Relaxed structures from a DFT study of the reaction Si-CH3 + CH3OH → Si-OCH3 + CH4 of one molecule with one Si-CH3 bond in porous organosilicate glass (SiCOH) with two methyl groups to three Si (modelled as Si27C18O45H54)

They can include metastable forms, forms that only their symmetry keeps from distorting, and reference structures, such as a clean host or a free molecule. Many lattices were held, and may come from another functional. Learned potentials proposed many of the starting structures, and made any amorphous part.

A cell of the film after the reaction, with the volatile product taken out (18 C, 54 H, 46 O and 27 Si atoms), relaxed in r2SCAN+rVV10:
145
Lattice="13.2797 -0.2623 0.3669 -0.2554 13.3476 0.0317 0.3638 0.0324 12.6453" pbc="T T T"
O 3.416 0.322 0.389
O 10.215 1.376 0.352
O 8.358 3.237 0.426
O 4.321 6.356 0.545
O 5.113 8.851 0.615
Si 3.814 7.885 0.651
O 6.811 10.828 0.693
Si 12.172 12.149 0.913
Si 12.104 4.456 0.961
Si 7.506 12.245 0.997
O 11.764 8.127 1.105
Si 9.615 2.595 1.215
H 1.365 2.342 1.29
O 6.615 -0.033 1.365
O 10.752 3.7 1.449
O 6.057 2.522 1.515
H 12.597 1.119 1.626
O 12.094 10.699 1.618
H 2.906 3.108 1.674
H 0.719 5.768 1.734
Si 3.081 0.7 1.931
C 2.214 2.314 1.978
O 2.996 8.056 2.022
O 0.626 9.179 2.01
C 12.446 0.153 2.118
Si 12.336 9.206 2.159
O 8.569 12.091 2.204
Si 6.012 1.123 2.325
C 13.07 5.019 2.42
H 11.479 0.192 2.632
O 9.137 2.042 2.648
O 4.499 0.794 2.742
H 0.057 4.443 2.704
O 2.001 12.848 2.678
H 13.235 0 2.857
Si 1.944 8.911 2.917
H 1.854 2.544 2.986
H 12.489 5.74 3.005
O 2.637 10.341 3.276
O 11.543 9.017 3.556
O 6.868 1.209 3.689
Si 8.657 11.923 3.828
Si 2.137 11.762 3.886
Si 8.444 1.502 4.008
H 7.008 10.119 4.061
H 1.113 6.994 4.207
O 9.969 11.052 4.17
H 6.243 11.706 4.151
O 9.121 0.077 4.424
C 1.528 7.978 4.446
C 7.121 11.131 4.462
O 0.638 11.552 4.476
H 11.824 -0.083 4.803
H 8.862 8.149 4.761
Si 10.731 9.739 4.761
H 4.315 12.37 4.857
H 7.874 3.601 5.041
H 0.785 8.527 5.035
H 2.416 7.83 5.068
C 3.284 12.324 5.211
C 8.542 2.778 5.316
H 9.549 3.186 5.419
H 3.271 -0.024 5.535
C 9.563 8.533 5.508
H 7.11 11.072 5.555
C 12.227 -0.215 5.807
H 10.114 7.68 5.919
O 11.772 10.266 5.897
H 12.912 0.615 6.019
Si 12.818 11.507 6.017
H 3.236 11.636 6.062
H 8.213 2.389 6.284
H 8.988 8.984 6.322
H 11.394 -0.149 6.512
H 10.901 2.193 6.834
O 0.277 11.677 7.101
H 1.929 1.156 7.364
C 10.467 2.258 7.835
H 9.906 3.193 7.925
H 9.775 1.419 7.974
H 3.055 3.698 7.987
H 3.049 -0.036 8.055
C 2.093 0.473 8.205
H 6.333 0.624 8.196
H 4.484 4.64 8.421
Si 0.445 12.628 8.408
H 7.215 2.123 8.542
H 0.394 4.405 8.63
O 11.505 2.262 8.801
C 3.483 4.35 8.756
H 2.87 5.254 8.806
H 1.256 8.742 8.859
O 12.577 -0.179 8.95
C 6.906 1.16 8.958
H 2.178 1.069 9.119
H 2.496 7.498 9.103
H 2.942 9.21 9.095
H 7.81 0.584 9.184
C 2.171 8.497 9.409
O 0.675 11.659 9.692
Si 11.926 1.044 9.777
H 6.318 5.821 9.8
H 0.637 5.582 9.947
C 13.393 4.403 10.022
H 12.319 4.611 10.027
H 5.063 7.039 10.101
H 11.617 7.395 10.084
O 4.537 2.185 10.208
H 5.477 9.633 10.196
H 6.53 11.056 10.326
Si 3.557 3.466 10.375
O 10.613 0.471 10.548
Si 5.929 1.401 10.494
C 5.875 6.469 10.564
H 7.187 9.442 10.625
O 13.001 1.658 10.815
O 2.09 2.947 10.83
Si 0.502 3.303 10.834
H 11.725 9.012 10.804
C 6.305 10.075 10.758
H 6.647 7.174 10.884
C 11.446 7.971 10.999
O 2.875 12.218 10.99
O 5.538 -0.055 11.108
Si 1.374 11.627 11.146
H 10.374 7.949 11.221
Si 1.889 8.599 11.227
O 6.828 2.24 11.556
O 4.136 4.421 11.554
O 1.402 10.093 11.645
O 0.739 7.56 11.709
Si 5.294 5.469 11.999
O 3.27 8.255 11.998
Si 4.075 12.637 11.993
Si 10.401 0.076 12.104
O 0.58 12.503 12.24
O 8.656 12.814 12.329
Si 12.415 7.294 12.405
Si 5.883 10.277 12.54
O 6.561 4.655 12.603
O 11.242 12.329 12.574
O 13.347 3.449 12.712
O 12.009 5.747 12.683
O 4.631 11.307 12.723
Si 7.129 3.172 12.838

A cell of the film after the reaction, with the volatile product taken out (18 C, 54 H, 46 O and 27 Si atoms), relaxed in r2SCAN+rVV10:
145
Lattice="13.2797 -0.2623 0.3669 -0.2554 13.3476 0.0317 0.3638 0.0324 12.6453" pbc="T T T"
O 3.469 0.257 0.427
O 8.38 3.192 0.409
O 4.307 6.299 0.47
O 5.145 8.778 0.465
O 6.825 10.772 0.489
Si 3.828 7.838 0.555
Si 12.121 4.49 0.83
Si 7.574 12.125 0.912
Si 12.21 12.14 0.888
O 11.782 8.151 0.997
Si 9.671 2.578 1.168
H 1.527 2.358 1.327
O 10.789 3.713 1.338
O 6.087 2.379 1.423
O 6.496 13.188 1.482
H 12.668 1.114 1.57
H 0.734 5.842 1.57
O 12.12 10.698 1.613
H 3.1 3.083 1.663
O 3.054 8.05 1.945
O 0.681 9.152 1.876
Si 3.186 0.67 1.971
C 2.389 2.321 2
C 12.495 0.159 2.077
Si 12.383 9.183 2.083
O 8.667 11.794 2.056
Si 6.121 1.043 2.331
C 13.107 5.062 2.272
H 0.134 4.484 2.535
H 11.53 0.226 2.589
O 9.269 2.028 2.627
O 2.047 12.875 2.737
H 13.28 0.004 2.82
O 4.617 0.69 2.77
Si 1.978 8.896 2.818
H 12.522 5.758 2.884
H 2.056 2.589 3.008
O 2.653 10.33 3.193
O 11.647 8.922 3.5
O 6.991 1.272 3.674
Si 8.691 11.721 3.688
H 6.255 11.565 3.938
Si 2.167 11.72 3.881
Si 8.599 1.391 3.961
H 6.997 9.967 3.991
H 1.132 6.973 4.09
O 9.963 10.843 4.133
O 9.179 -0.108 4.203
C 1.542 7.957 4.338
C 7.116 11.005 4.319
O 0.662 11.5 4.449
H 9.027 7.896 4.729
Si 10.805 9.586 4.721
H 11.48 13.099 4.758
H 0.791 8.502 4.921
H 4.362 12.175 4.884
H 2.424 7.808 4.969
C 3.326 12.195 5.228
H 8.593 3.448 5.294
C 8.933 2.419 5.441
H 7.072 11.027 5.412
C 9.714 8.312 5.472
H 3.12 13.207 5.587
H 10.004 2.431 5.667
C 11.935 13.045 5.747
H 12.873 0.548 5.825
H 10.311 7.489 5.877
O 11.818 10.168 5.856
Si 12.82 11.448 5.971
H 3.225 11.506 6.074
H 8.416 2.004 6.312
H 9.123 8.733 6.292
H 11.397 -0.182 6.458
O 0.274 11.656 7.062
H 2 1.107 7.2
H 3.181 3.597 7.888
H 2.829 13.292 8.024
C 2.131 0.473 8.083
H 6.249 0.41 8.214
H 10.336 3.909 8.242
Si 0.463 12.66 8.325
H 7.023 1.993 8.358
H 4.62 4.504 8.363
H 0.439 4.422 8.468
O 11.272 2.114 8.56
C 3.597 4.25 8.662
H 3.013 5.175 8.669
H 1.33 8.759 8.739
O 12.611 -0.11 8.813
C 6.839 1.048 8.879
H 9.289 2.626 8.91
C 10.286 3.074 8.945
H 2.197 1.117 8.965
H 2.542 7.493 9.005
H 3.018 9.196 9.008
H 7.805 0.562 9.059
C 2.229 8.497 9.307
C 0.196 4.716 9.494
Si 11.872 1.054 9.634
O 0.68 11.747 9.651
H 0.791 5.597 9.759
H 6.394 5.729 9.777
H 12.425 4.758 9.886
H 10.457 3.455 9.961
H 5.146 6.962 10.041
H 11.552 7.442 9.983
H 5.351 9.592 10.069
O 4.536 2.092 10.215
H 6.407 11.017 10.154
Si 3.58 3.4 10.3
H 7.078 9.402 10.413
O 10.639 0.435 10.492
Si 5.954 1.338 10.462
C 5.937 6.383 10.528
O 12.925 1.757 10.647
C 6.204 10.035 10.592
O 2.079 2.92 10.691
Si 0.507 3.341 10.686
H 11.688 9.055 10.705
H 6.707 7.08 10.87
C 11.406 8.015 10.905
O 2.903 12.269 10.949
Si 1.909 8.601 11.119
Si 1.407 11.658 11.088
H 10.34 8 11.152
O 5.348 13.255 11.186
O 6.899 2.22 11.451
O 4.136 4.367 11.48
O 1.455 10.106 11.527
O 0.718 7.589 11.559
O 3.256 8.203 11.922
Si 5.303 5.396 11.95
Si 4.1 12.607 11.988
Si 10.448 0.057 12.052
O 0.624 12.483 12.227
Si 12.402 7.326 12.287
O 8.703 12.798 12.28
Si 5.869 10.219 12.394
O 11.294 12.318 12.531
O 13.366 3.503 12.561
O 6.543 4.57 12.596
O 11.993 5.776 12.559
O 4.613 11.228 12.659
Si 7.157 3.098 12.785
O 10.626 1.4 12.931

A cell of the film after the gas was taken out (18 C, 54 H, 45 O and 27 Si atoms), relaxed in r2SCAN+rVV10:
144
Lattice="13.2797 -0.2623 0.3669 -0.2554 13.3476 0.0317 0.3638 0.0324 12.6453" pbc="T T T"
Si 6.72 3.386 0.251
O 10.184 1.646 0.376
O 3.42 0.577 0.476
O 8.311 3.488 0.499
O 4.256 6.604 0.565
O 5.067 9.097 0.623
Si 3.763 8.137 0.674
O 6.753 11.088 0.678
Si 12.059 4.744 0.929
Si 12.133 12.418 0.965
Si 7.491 12.471 1.026
O 11.714 8.411 1.112
Si 9.594 2.857 1.256
H 1.399 2.604 1.377
O 10.723 3.98 1.446
O 6.65 0.206 1.49
O 6.012 2.751 1.562
H 12.577 1.388 1.665
H 0.692 6.069 1.665
O 12.056 10.97 1.678
H 2.943 3.369 1.76
Si 3.099 0.955 2.022
O 0.602 9.433 1.997
C 2.248 2.579 2.066
O 2.965 8.308 2.056
C 12.415 0.428 2.165
Si 12.307 9.465 2.181
O 8.58 12.219 2.192
Si 6.025 1.378 2.416
C 13.058 5.303 2.368
H 0.072 4.721 2.632
H 11.451 0.482 2.68
O 9.172 2.299 2.707
O 4.518 1.018 2.839
O 1.992 13.12 2.763
H 13.206 0.272 2.902
Si 1.901 9.165 2.933
H 12.482 6.007 2.977
H 1.887 2.815 3.072
O 2.592 10.592 3.303
O 11.548 9.236 3.591
O 6.893 1.547 3.769
Si 8.625 12.084 3.819
Si 2.107 12.004 3.945
Si 8.494 1.718 4.061
H 6.95 10.304 4.055
H 6.198 11.898 4.088
H 1.045 7.251 4.211
O 9.915 11.208 4.215
O 9.099 0.241 4.387
C 7.064 11.325 4.434
C 1.457 8.234 4.456
O 0.602 11.801 4.519
H 11.728 0.094 4.816
H 8.902 8.281 4.815
Si 10.721 9.926 4.806
H 4.294 12.536 4.934
H 0.705 8.785 5.032
H 2.335 8.086 5.092
H 8.357 3.836 5.266
C 3.26 12.517 5.284
C 8.781 2.849 5.471
H 7.027 11.293 5.528
H 3.277 0.173 5.618
C 9.595 8.685 5.56
H 9.852 2.971 5.658
C 12.159 0.009 5.814
O 11.75 10.485 5.938
H 12.846 0.85 5.963
H 10.169 7.85 5.973
Si 12.773 11.746 6.054
H 3.188 11.822 6.127
H 8.318 2.46 6.383
H 9.008 9.124 6.373
H 11.347 0.106 6.539
O 0.23 11.937 7.14
H 1.901 1.41 7.334
H 11.813 2.938 7.809
H 10.318 1.996 7.873
H 3.09 3.958 7.988
H 3.003 0.237 8.081
C 2.047 0.755 8.2
H 6.321 0.86 8.253
Si 0.393 12.921 8.426
C 11.062 2.516 8.484
H 4.541 4.845 8.461
H 7.134 2.403 8.577
H 0.435 4.783 8.587
C 3.522 4.594 8.769
H 2.944 5.522 8.803
O 12.527 0.119 8.93
H 1.258 9.046 8.859
C 6.873 1.43 9.007
H 10.554 3.341 8.992
H 2.122 1.378 9.096
H 2.472 7.781 9.123
H 2.946 9.485 9.127
H 7.806 0.902 9.232
C 2.158 8.785 9.425
Si 11.79 1.34 9.697
O 0.625 11.983 9.732
H 0.659 5.923 9.93
H 6.314 6.048 9.856
C 13.403 4.761 9.975
H 12.337 5.009 9.957
H 5.032 7.246 10.114
H 11.533 7.725 10.086
H 5.39 9.862 10.21
O 4.485 2.411 10.267
H 6.428 11.299 10.313
Si 3.521 3.71 10.391
Si 5.895 1.653 10.546
O 10.568 0.721 10.581
C 5.841 6.695 10.602
H 7.107 9.694 10.615
O 12.878 2.045 10.682
O 2.021 3.221 10.78
Si 0.443 3.622 10.769
H 11.636 9.33 10.832
C 6.22 10.319 10.757
H 6.592 7.417 10.934
C 11.364 8.284 11.012
O 2.83 12.538 11.037
O 5.521 0.198 11.175
H 10.294 8.252 11.241
Si 1.845 8.887 11.239
Si 1.334 11.929 11.18
O 6.791 2.504 11.6
O 4.081 4.657 11.586
O 0.669 7.861 11.689
O 1.376 10.386 11.652
Si 5.241 5.705 12.037
O 3.203 8.512 12.034
Si 4.04 12.905 12.048
Si 10.37 0.339 12.136
O 0.541 12.777 12.295
Si 12.349 7.591 12.401
O 8.623 13.08 12.366
Si 5.822 10.526 12.543
O 13.284 3.749 12.649
O 11.208 12.594 12.62
O 6.5 4.897 12.668
O 11.942 6.04 12.665
O 4.565 11.546 12.747

A cell of the film with the gas or its products, at a minimum along the reaction's path (19 C, 58 H, 46 O and 27 Si atoms), relaxed in r2SCAN+rVV10:
150
Lattice="12.8993 0.5674 -0.1927 0.5635 13.8189 0.6323 -0.2116 0.6282 13.1266" pbc="T T T"
Si 7.762 0.532 0.152
O 1.074 3.098 0.396
H 4.021 0.557 0.563
O 10.357 6.832 0.556
C 7.694 2.29 0.67
O 1.281 12.478 0.748
H 6.666 2.646 0.797
O 7.183 10.835 0.967
O 9.823 13.739 1.01
O 4.465 4.001 1.172
O 2.119 6.185 1.193
H 3.502 3.941 1.256
H 8.228 2.428 1.616
O 11.153 11.54 1.605
O 7.276 13.425 1.62
O 1.004 0.797 1.669
Si 0.723 2.374 1.792
H 4.512 11.971 1.851
O 12.077 3.243 2.001
O 12.585 6.864 1.979
H 4.621 5.89 2.066
Si 10.959 6.789 2.067
Si 10.825 13.065 2.078
O 12.204 13.895 2.13
H 6.037 4.811 2.173
C 4.946 4.852 2.211
H 1.217 8.993 2.209
Si 6.937 11.919 2.151
Si 0.918 13.124 2.195
Si 1.247 6.578 2.513
O 10.579 5.335 2.717
C 5.189 11.839 2.702
H 10.627 9.12 2.753
O 1.685 3.006 2.946
H 9.17 8.163 3.038
C 1.527 8.319 3.015
C 10.263 8.145 3.089
Si 11.396 4.052 3.243
H 4.618 4.513 3.201
H 2.582 8.505 3.237
H 4.972 10.869 3.161
H 2.587 11.737 3.34
O 7.967 11.559 3.364
H 4.978 12.62 3.44
C 1.548 12.022 3.52
O 10.159 13.045 3.549
H 7.452 2.955 3.629
H 0.951 11.105 3.55
O 1.715 5.559 3.7
H 0.946 8.567 3.908
H 5.848 2.28 3.952
O 10.39 3.086 4.043
H 10.55 8.015 4.138
Si 1.335 4.056 4.151
O 12.625 4.515 4.222
C 6.8 2.563 4.414
Si 8.911 12.394 4.394
H 1.485 12.497 4.503
H 12.778 1.281 4.574
H 12.072 13.914 4.83
C 11.867 0.801 4.95
O 8.014 13.604 5.005
H 2.589 0.673 5.071
H 6.601 3.378 5.119
Si 7.572 1.131 5.276
Si 10.577 2.062 5.313
H 10.158 10.48 5.279
O 2.155 3.685 5.475
O 9.147 1.375 5.59
C 9.579 11.303 5.709
H 4.104 1.217 5.815
C 3.044 1.02 6.006
H 8.774 10.877 6.316
H 10.236 11.873 6.373
H 12.707 14.069 6.486
Si 2.201 2.527 6.635
O 10.964 2.942 6.618
O 6.835 0.87 6.699
H 12.425 5.662 6.718
O 0.671 2.176 7.052
H 3.549 14.026 7.369
Si 12.23 3.369 7.539
C 12.319 5.199 7.704
O 2.957 3.18 7.911
H 8.197 3.484 7.861
Si 6.779 1.496 8.197
H 11.408 5.595 8.164
O 5.383 2.302 8.358
H 12.073 12.527 8.413
H 9.149 2.142 8.498
H 0.27 4.931 8.517
C 8.176 2.639 8.557
O 12.01 2.643 8.98
Si 4.014 2.793 9.082
H 10.443 12.5 9.119
C 11.47 12.847 9.268
H 11.465 13.943 9.285
H 4.673 5.105 9.53
H 8.058 3.037 9.572
O 3.401 1.548 9.938
O 7.361 14.048 9.852
C 4.312 4.268 10.137
H 9.706 6.012 10.212
Si 12.224 2.83 10.572
H 3.388 4.585 10.632
O 12.441 10.567 10.722
Si 12.174 12.183 10.824
H 5.056 4.07 10.916
H 8.65 7.249 10.909
O 0.139 3.667 10.987
H 9.955 3.609 11.101
H 3.803 7.584 11.132
H 7.553 9.29 11.076
C 9.326 6.425 11.152
O 0.267 1.087 11.344
H 10.1 1.854 11.294
O 0.689 12.326 11.379
Si 7.11 13.678 11.395
C 10.612 2.81 11.457
O 11.477 8.241 11.51
O 7.212 1.022 11.69
H 8.74 5.65 11.655
O 7.79 12.247 11.692
O 5.533 13.574 11.73
H 5.998 9.669 11.823
O 1.401 5.765 11.949
Si 12.46 9.461 11.907
Si 4.191 14.474 11.914
C 7.062 9.517 12.027
O 11.144 12.409 12.085
O 2.974 13.402 12.055
Si 10.7 6.998 12.225
C 3.729 7.397 12.207
Si 0.318 4.614 12.279
Si 1.386 13.435 12.318
O 1.056 8.361 12.361
H 10.743 2.931 12.539
O 11.785 5.811 12.486
H 4.352 6.533 12.456
H 4.554 2.445 12.706
Si 2.001 7.081 12.713
H 4.122 8.272 12.734
H 7.169 8.65 12.686
C 3.713 1.748 12.756
H 2.802 2.352 12.818
Si 7.795 11.025 12.765
H 7.978 3.544 13.047
O 9.348 10.754 13.166
O 11.911 10.19 13.267
Si 10.816 11.396 13.316

A cell of the film with the gas or its products, at a minimum along the reaction's path (19 C, 58 H, 46 O and 27 Si atoms), relaxed in r2SCAN+rVV10:
150
Lattice="12.8993 0.5674 -0.1927 0.5635 13.8189 0.6323 -0.2116 0.6282 13.1266" pbc="T T T"
C 7.167 7.681 0.248
O 12.123 9.387 0.27
Si 11.032 10.593 0.32
C 7.703 2.088 0.563
O 1.007 2.921 0.56
H 4.048 0.42 0.717
H 6.678 2.45 0.68
O 10.437 6.721 0.727
H 8.106 7.408 0.741
Si 8.336 14.106 0.835
O 1.216 12.259 0.908
H 6.42 7.96 0.999
O 7.197 10.687 1.11
O 9.822 13.527 1.159
O 2.277 6.094 1.333
H 8.246 2.31 1.488
O 11.167 11.348 1.744
O 7.254 13.277 1.729
O 0.986 0.595 1.786
Si 0.706 2.17 1.95
H 4.477 11.798 1.881
O 12.716 6.607 2.046
O 12.067 3.03 2.197
Si 11.095 6.628 2.213
Si 10.813 12.859 2.24
Si 6.895 11.778 2.272
O 12.178 13.708 2.317
H 1.216 8.794 2.442
Si 0.889 12.926 2.355
Si 1.359 6.374 2.647
C 5.129 11.693 2.756
O 10.647 5.194 2.861
H 10.911 8.969 2.939
O 1.685 2.758 3.107
C 1.536 8.105 3.23
H 4.911 10.728 3.225
C 10.519 8.007 3.28
H 9.426 8.073 3.288
Si 11.425 3.898 3.417
H 2.573 8.334 3.49
O 7.874 11.432 3.528
H 2.567 11.552 3.507
H 4.883 12.482 3.473
H 7.389 2.798 3.71
H 0.933 10.92 3.731
C 1.528 11.838 3.687
O 10.132 12.813 3.7
O 1.813 5.327 3.812
H 0.918 8.288 4.115
H 5.781 2.277 4.244
O 10.39 2.986 4.242
Si 1.385 3.845 4.287
H 10.851 7.846 4.312
O 12.671 4.361 4.373
Si 8.837 12.264 4.543
C 6.8 2.492 4.58
H 12.754 1.129 4.738
H 1.468 12.324 4.665
H 12.03 13.796 4.952
O 7.984 13.542 5.074
H 2.568 0.443 5.226
H 6.753 3.346 5.265
Si 7.548 1.027 5.403
Si 10.561 1.928 5.484
O 2.194 3.467 5.617
H 9.923 10.31 5.552
O 9.122 1.248 5.742
C 12.395 14.475 5.726
C 9.42 11.208 5.925
H 4.087 0.954 5.984
C 3.021 0.783 6.164
H 10.131 11.763 6.546
H 8.588 10.898 6.565
H 12.655 13.892 6.615
O 6.8 0.708 6.81
Si 2.201 2.311 6.776
O 10.953 2.772 6.811
H 12.417 5.482 6.882
O 0.662 1.99 7.181
H 3.496 13.794 7.53
Si 12.243 3.189 7.702
C 12.353 5.018 7.872
O 2.956 2.951 8.059
H 8.251 3.171 8.139
Si 6.749 1.23 8.346
H 11.468 5.42 8.377
O 5.383 2.08 8.544
H 12.076 12.328 8.54
H 0.333 4.742 8.646
H 9.136 1.762 8.719
C 8.184 2.294 8.791
O 12.051 2.452 9.142
Si 4.001 2.568 9.237
H 10.447 12.293 9.246
C 11.47 12.655 9.391
H 11.455 13.75 9.393
H 4.616 4.894 9.668
H 3.801 9.681 9.721
H 8.067 2.642 9.823
O 7.259 13.72 9.925
H 4.175 11.406 9.973
O 3.38 1.327 10.094
C 4.292 4.051 10.287
H 9.55 6.027 10.375
C 4.064 10.437 10.463
Si 12.234 2.666 10.733
H 3.378 4.35 10.811
H 5.005 10.165 10.945
O 12.469 10.4 10.858
H 5.072 3.869 11.035
Si 12.177 12.01 10.953
O 0.161 3.496 11.141
H 3.692 7.233 11.086
H 9.975 3.493 11.232
H 8.613 7.295 11.182
H 3.271 10.507 11.209
H 10.08 1.731 11.415
C 9.241 6.414 11.351
O 0.249 0.918 11.543
O 0.681 12.174 11.512
Si 7.056 13.341 11.475
C 10.607 2.676 11.592
O 11.524 8.065 11.639
O 7.648 11.856 11.72
H 8.632 5.651 11.847
O 5.5 13.351 11.901
Si 12.488 9.295 12.043
Si 4.175 14.275 12.082
O 1.353 5.608 12.15
C 3.71 7.186 12.178
O 11.138 12.231 12.21
O 2.949 13.228 12.275
Si 0.278 4.444 12.443
Si 10.696 6.865 12.371
O 7.158 9.381 12.447
O 7.839 14.444 12.384
H 4.372 6.366 12.473
H 4.134 8.125 12.544
O 1.086 8.216 12.516
Si 1.355 13.258 12.495
O 11.715 5.612 12.583
H 10.727 2.79 12.677
H 4.602 2.252 12.804
Si 2.027 6.925 12.844
H 6.588 7.451 12.81
C 3.738 1.588 12.898
H 7.972 3.28 12.884
Si 7.779 10.794 12.929
H 2.842 2.216 12.954
O 9.342 10.601 13.303

A cell of the film after the reaction, with the volatile product taken out (18 C, 54 H, 46 O and 27 Si atoms), relaxed in r2SCAN+rVV10:
145
Lattice="12.8993 0.5674 -0.1927 0.5635 13.8189 0.6323 -0.2116 0.6282 13.1266" pbc="T T T"
C 7.149 7.689 0.249
O 12.09 9.379 0.266
Si 11.005 10.589 0.336
C 7.715 2.096 0.592
O 1.002 2.945 0.569
H 4.011 0.365 0.699
H 6.693 2.475 0.682
O 10.417 6.705 0.715
H 8.089 7.422 0.742
O 1.256 12.25 0.918
Si 8.33 14.114 0.867
H 6.396 7.951 1.002
O 7.16 10.71 1.119
O 9.815 13.524 1.175
O 2.262 6.118 1.311
H 8.239 2.313 1.529
O 0.987 0.609 1.777
O 11.169 11.346 1.755
O 7.253 13.292 1.773
Si 0.703 2.181 1.952
O 12.702 6.611 2.029
H 4.481 11.802 1.996
O 12.064 3.036 2.204
Si 11.08 6.63 2.198
Si 10.826 12.862 2.242
Si 6.908 11.786 2.308
O 12.191 13.71 2.291
H 1.194 8.807 2.425
Si 0.904 12.934 2.352
Si 1.344 6.387 2.628
O 10.64 5.201 2.862
H 10.892 8.978 2.901
C 5.159 11.7 2.851
O 1.681 2.763 3.113
C 10.496 8.018 3.248
C 1.51 8.117 3.215
H 9.404 8.085 3.244
H 4.955 10.737 3.33
Si 11.424 3.91 3.422
H 2.544 8.35 3.484
O 7.931 11.417 3.521
H 2.579 11.587 3.538
H 4.934 12.493 3.572
H 7.396 2.724 3.684
H 0.95 10.938 3.744
C 1.535 11.862 3.702
O 10.169 12.827 3.715
O 1.809 5.34 3.791
H 0.884 8.297 4.096
H 5.792 2.183 4.21
O 10.393 3 4.257
Si 1.383 3.862 4.282
H 10.818 7.871 4.285
O 12.67 4.382 4.373
C 6.803 2.425 4.553
Si 8.893 12.229 4.554
H 12.763 1.151 4.735
H 1.456 12.355 4.674
H 12.039 13.815 4.956
O 8.032 13.476 5.137
H 2.594 0.48 5.18
H 6.732 3.292 5.218
Si 7.571 0.996 5.42
Si 10.573 1.942 5.496
H 10.038 10.267 5.468
O 2.193 3.493 5.614
C 12.408 14.494 5.728
O 9.137 1.26 5.762
H 4.11 0.988 5.948
C 9.507 11.128 5.886
C 3.045 0.807 6.124
H 8.684 10.759 6.506
H 10.199 11.673 6.536
H 12.676 13.911 6.615
O 6.816 0.705 6.828
Si 2.217 2.321 6.758
O 10.973 2.787 6.822
H 12.466 5.484 6.923
O 0.683 1.98 7.168
H 3.525 13.806 7.478
Si 12.274 3.18 7.71
C 12.414 5.004 7.905
O 2.973 2.954 8.044
H 8.229 3.211 8.125
Si 6.766 1.244 8.358
H 11.551 5.417 8.439
O 5.389 2.072 8.56
H 12.02 12.354 8.552
H 9.147 1.823 8.706
H 0.414 4.699 8.664
C 8.184 2.337 8.783
O 12.088 2.427 9.143
Si 3.999 2.562 9.236
H 10.394 12.344 9.268
C 11.424 12.684 9.409
H 11.432 13.78 9.42
H 4.611 4.886 9.688
H 8.068 2.691 9.813
O 7.308 13.742 9.948
O 3.362 1.322 10.079
C 4.279 4.039 10.296
H 9.525 6.009 10.363
Si 12.248 2.651 10.736
H 3.358 4.334 10.811
O 12.412 10.407 10.851
H 3.641 7.275 11.047
Si 12.13 12.018 10.963
O 0.167 3.484 11.147
H 5.048 3.85 11.053
H 9.982 3.481 11.204
H 8.584 7.271 11.175
C 9.218 6.393 11.341
H 10.083 1.719 11.394
O 0.637 12.17 11.527
Si 7.063 13.353 11.488
O 0.257 0.909 11.565
C 10.61 2.664 11.574
O 11.488 8.062 11.625
O 7.661 11.873 11.742
H 8.616 5.626 11.839
O 5.495 13.343 11.865
Si 12.447 9.296 12.031
O 1.335 5.618 12.136
C 3.675 7.222 12.139
Si 4.161 14.251 12.055
O 11.093 12.228 12.223
O 2.941 13.192 12.223
Si 0.27 4.447 12.439
H 4.348 6.407 12.417
Si 10.673 6.853 12.358
O 7.813 14.459 12.42
O 1.048 8.224 12.492
H 4.096 8.161 12.508
O 7.129 9.4 12.46
Si 1.354 13.24 12.493
O 11.7 5.606 12.563
H 10.718 2.781 12.659
H 4.587 2.202 12.809
Si 2.001 6.943 12.822
H 6.581 7.46 12.802
C 3.715 1.545 12.886
H 2.825 2.181 12.94
H 8.013 3.277 12.924
Si 7.756 10.806 12.95
O 9.312 10.599 13.349
